Computed values

| Crystal | Symmetry | Case | Theory | Remark | Computed gap between the highest occupied and lowest unoccupied levels [eV] |
|---|---|---|---|---|---|
| CdHg3SeTe3 | R3m, no. 160 | Br on the Te site (Br(Te)), 1/12 substitution | DFT-r2SCAN | - | 0.000 |
| MgCd6HgTe8 | Pm, no. 6 | Bi on the Te site (Bi(Te)) (site 7 of 8), 1/16 substitution | DFT-PBEsol | doubtful: the moment doesn't fit the electron count, so bands are partly filled on this k-mesh | 0.000 |
| Zn8SeTe7 | P3m1, no. 156 | Al on the Zn site (Al(Zn)) (site 5 of 8), 1/24 substitution | DFT-HSE06 | - | 0.000 |
| Ga15HgP8As8 | P1, no. 1 | - | DFT-r2SCAN | - | 0.000 |
| chalcopyrite CuInS2 | - | - | DFT (LDA) | - | 0.023 |
| In2Ga6AsSb7 | P1, no. 1 | Mg on the In site (Mg(In)) (site 2 of 2), 1/6 substitution | DFT-PBEsol | - | 0.000 |
| Sn3Ge2Si3 | P3m1 | neutral Ge vacancy (next to 4 Si), 32-atom cell | DFT (LDA) | - | 0.000 |
| In4NAs3 | P-4m2, no. 115 | C on the N site (C(N)), 1/4 substitution | SOGGA | - | 0.000 |
| TiBr2I | Amm2, no. 38 | neutral O in an interstitial position (O(i)), 32-atom host supercell | HSE06+D3(BJ) | - | 1.189 |
| Rb3FeO3 | C2/m, no. 12 | Mg on the Fe site (Mg(Fe)), 1/6 substitution | DFT (LDA) | - | 0.096 |
| LiScI4 | C2/m, no. 12 | S on the I site (S(I)) (next to 1 Li and 2 Sc), 1/24 substitution | HSE06+D3(BJ) | doubtful: a missing or small moment may come from starting with too little spin, or none | 0.000 |
| ZnGa2GeO6 | P-3m1, no. 164 | - | AM05 | - | 0.000 |